Computed values

Calculations on the N–N complex (N_{O}–N_{O}) in monoclinic hafnium oxide (No. 14) (charge +2, spin 1, on the O site with 3 Hf at a mean 2.08 Å and the O site with 3 Hf at a mean 2.08 Å, about C1 symmetry, nucleus: Hf with 5 O at 2.01 to 2.16 Å and 2 N at 2.22 to 2.35 Å, 2.22 Å from the atom with the most spin) with r2SCAN on HSE06 geometries (remark: the isotropic part lacks core polarization) yield an isotropic hyperfine coupling constant of ¹⁷⁷Hf of -15.1 MHz and a ¹⁷⁷Hf anisotropic hyperfine parameter b (A∥ = a + 2b) of 4.54 MHz.
With transition-state theory on rev-vdW-DF2//r2SCAN+rVV10, we obtain for 3-hexyne adsorbed on (3 NH2 + 1 NH3) per 4 top Al atoms on AlN(0001) (supercell area 1.00 nm², p_gas = 10 Pa) (remark: not checked against measurements; the polar slab has an unscreened field) a log10 θ_eq of the intact molecule at 250 °C, neglecting reactions of -8.8.
With HSE06 on r2SCAN geometries, we obtain for an O atom (bonded to 1 In and 2 Ga; 2.02 Å from the defect) at an O vacancy (charge +2; the missing O was bonded to 1 In and 2 Ga; nearest metals In at 2.0 Å, Ga at 2.7 Å, Ga at 3.0 Å, Ga at 3.2 Å and Ga at 3.7 Å) in amorphous InGaZnO4 of low density (4.75 g/cm³) (remark: such values missed their lab check; a learned potential made the glass; includes a lasting rearrangement of the glass) a C_Q (e²qQ/h) of ¹⁷O of 5.96 MHz.
With r²SCAN, we obtain for a Ga vacancy near the a-Al2O3/a-InGaZnO4 heterojunction (distance from interface 1 into the amorphous InGaZnO4: 0.4 Å) (remark: one site in one model; one charge is only metastable; the glass itself may hold the carrier; the defect moves or rebonds away from this site; includes a wider rearrangement of the stack; the same calculation in HSE06 missed its lab check) an ε(+3/+2) − E_VBM, a-InGaZnO4 of -0.18 eV and an ε(+3/+1) − E_VBM, a-InGaZnO4 of -0.28 eV.
With r2SCAN+rVV10, we obtain for the reaction In (adatom) + Al (top layer) → In (top layer) + Al (adatom) (an adatom's exchange into the top layer) on clean AlAs (110) (A = 1.36 nm² per surface cell) (remark: not checked against measurements) an activation energy barrier (E_a) of 1.67 eV and a reverse barrier height E_b,rev of 0.57 eV.
With r2SCAN+rVV10, we obtain for GaN, layered hexagonal structure, planar layers (constrained) (unstrained) (remark: the same calculation in HSE06 missed its lab check) a calculated E_g of 1.92 eV.
Calculations on gaseous RuF(NH2)⁺ (quartet, cation of: amidofluororuthenium) with ωB97X-D3(BJ) yield a zero-point energy of 0.752 eV, a lowest harmonic frequency of 109 cm-1 and a largest harmonic wavenumber of 3559 cm-1.
Calculations on the electron-induced loss of a singly charged oxygen cation from gas-phase HNO leaving neutral NH and 2 free electrons with B2GP-PLYP-D3(BJ)//ωB97X-D3(BJ) (remark: not checked against measurements) yield a thermodynamic energy threshold E_thr at 0 K of 18.51 eV.